First-principles data

* MoSSe, sheet, -2% biaxial strain in its plane: DFT-PBEsol avg. NN distance r_NN 2.423 Å, geometric thickness (center to center of the outermost atoms) 3.272 Å, d_min(Se–first shell) 2.502 Å, maximum first-shell Se–neighbour separation r_max 2.502 Å
* Au3InBi (P2/m), -3% biaxial strain parallel to (001), zero out-of-plane strain: DFT-PBEsol avg. NN distance r_NN 2.749 Å, d_min(Au–first shell) 2.702 Å, maximum first-shell Au–neighbour separation r_max 3.425 Å
* rutile NiF2 (P4_2/mnm), +2.4% biaxial strain parallel to (001), zero out-of-plane strain: DFT-PBEsol avg. NN distance r_NN 2.015 Å, d_min(Ni–first shell) 2.015 Å, maximum first-shell Ni–neighbour separation r_max 2.037 Å
* eta-Cu2In, fixed Ni2In cell: DFT-PBEsol avg. NN distance r_NN 2.494 Å, d_avg (Cu site to first-shell neighbours) 2.701 Å